Simulation summary

crystal & symmetry & system & method & remark & result \\
\hline
Cd4Zn2SeTe5 & P1 & Ga substituting for Cd (site 3 of 4), 1 in 8 & DFT-HSE06 & - & calculated highest occupied to lowest unoccupied eigenvalue gap 0.000 eV \\
In$_{4}$GaAlP$_{6}$ & P3m1 & Se dopant on a P site (SeP) (site 4 of 6), 1 in 18 & DFT-PBEsol & - & calculated highest occupied to lowest unoccupied eigenvalue gap 0.000 eV \\
ordered Hf$_{0.5}$Ti$_{0.5}$S$_{1.5}$Se$_{0.5}$ & Cm & - & rev-vdW-DF2 & - & calculated highest occupied to lowest unoccupied eigenvalue gap 0.131 eV \\
SnSi$_{10}$C & Pm & - & AM05 & - & calculated highest occupied to lowest unoccupied eigenvalue gap 0.000 eV \\
Hf$_{2}$TiPd$_{4}$As$_{4}$ & P1 & Lu dopant on a Hf site (LuHf) (15-fold site), 1 in 6 & DFT-HSE06 & - & calculated highest occupied to lowest unoccupied eigenvalue gap 0.000 eV \\
NaCaVO4 & Cmcm & Mo substituting for V, 1 in 4 & DD-RSH-CAM & - & calculated highest occupied to lowest unoccupied eigenvalue gap 4.347 eV; M$_{tot}$ per cell 1 μ_B; highest spin magnetic moment among all atomic sites 0.542 μ_B \\
Ba$_{5}$Pd$_{2}$Sn & Fmmm & Sr dopant on a Ba site (SrBa) (site 3 of 3), 1 in 20 & DFT-r2SCAN & - & calculated highest occupied to lowest unoccupied eigenvalue gap 0.000 eV \\
Ra$_{2}$LuSbO$_{6}$ & Fm$\bar{3}$m & neutral interstitial O (O$_{\mathrm{i}}$), 30-atom cell & r²SCANh & - & calculated highest occupied to lowest unoccupied eigenvalue gap 2.337 eV; M$_{tot}$ per cell 2 μ_B; highest spin magnetic moment among all atomic sites 1.286 μ_B \\
FeSi-type RuSi & P213 & Pt substituting for Ru, 1 in 16 & LAK & doubtful: the moment doesn't fit the electron count, so bands are partly filled on this k-mesh & calculated highest occupied to lowest unoccupied eigenvalue gap 0.000 eV \\
ZrSiO4 & I41/amd & Sb substituting for Zr, 1 in 8 & HSE12s & - & calculated highest occupied to lowest unoccupied eigenvalue gap 1.302 eV; M$_{tot}$ per cell 1 μ_B; highest spin magnetic moment among all atomic sites 0.295 μ_B \\
ordered In$_{0.5}$Al$_{0.5}$As$_{0.5}$Sb$_{0.5}$ & P3m1 & neutral As on the Sb site (AsSb) (next to 4 In), 32-atom cell & DFT-r2SCAN & - & calculated highest occupied to lowest unoccupied eigenvalue gap 0.165 eV \\
Sn2Ge2Si3 & Cm & B substituting for Si (site 4 of 6), 1 in 18 & DFT-PBEsol & doubtful: it relaxed to a cell whose proportions differ from the given one's by over 8% & calculated highest occupied to lowest unoccupied eigenvalue gap 0.000 eV \\
Sr3Mn2O7 & I4/mmm & neutral Sr vacancy (9-fold site), 48-atom cell & r²SCAN+rVV10 & not the ground state & calculated highest occupied to lowest unoccupied eigenvalue gap 0.000 eV \\
rhombohedral LaGaO$_{3}$ & R$\bar{3}$c & Ta dopant on a La site (TaLa), 1 in 8 & TASK & doubtful: the run may have ended in a false, metastable or unconverged electronic or spin state & calculated highest occupied to lowest unoccupied eigenvalue gap 0.000 eV \\
Hf2Ni2AlSb & Fdd2 & Sc substituting for Hf, 1 in 8 & DFT-HSE06 & - & calculated highest occupied to lowest unoccupied eigenvalue gap 0.000 eV \\
In$_{5}$AlP$_{4}$Sb$_{2}$ & Pmm2 & neutral Al on the Sb site (AlSb), 24-atom cell & DFT-PBEsol & - & calculated highest occupied to lowest unoccupied eigenvalue gap 0.000 eV \\
cubic CaSiO3 perovskite & Pm-3m & Y substituting for Ca, 25% Y & DFT-HSE06 & - & calculated highest occupied to lowest unoccupied eigenvalue gap 0.000 eV \\
SnGe$_{5}$ & P3m1 & - & DFT-HSE06 & - & calculated highest occupied to lowest unoccupied eigenvalue gap 0.124 eV \\
SrTa2V2O11 & Cm & Zr substituting for Ta (site 2 of 2), 1 in 4 & HISS & - & calculated highest occupied to lowest unoccupied eigenvalue gap 3.463 eV; M$_{tot}$ per cell 1 μ_B; highest spin magnetic moment among all atomic sites 0.844 μ_B \\
CuSbTe & Pnma & Zn dopant on a Cu site (ZnCu), 1 in 8 & r²SCAN+rVV10 & - & calculated highest occupied to lowest unoccupied eigenvalue gap 0.000 eV \\
1:2 ordered perovskite Ba$_{3}$MgTa$_{2}$O$_{9}$ & - & Mo dopant on a Ta site (MoTa), 1 in 6 & DD-RSH-CAM & - & calculated highest occupied to lowest unoccupied eigenvalue gap 3.353 eV; M$_{tot}$ per cell 1 μ_B \\
Ti4AlN3 & P63/mmc & Cu substituting for Ti (6-fold site), 12.5% Cu & DFT-HSE06 & - & calculated highest occupied to lowest unoccupied eigenvalue gap 0.000 eV \\
Ba$_{2}$RuInO$_{6}$ & Fm$\bar{3}$m & - & DFT (LDA) & not the ground state & calculated highest occupied to lowest unoccupied eigenvalue gap 0.131 eV \\
AgCrTiS$_{4}$ & I2$_{1}$2$_{1}$2$_{1}$ & - & PBEsol+U & - & calculated highest occupied to lowest unoccupied eigenvalue gap 0.000 eV \\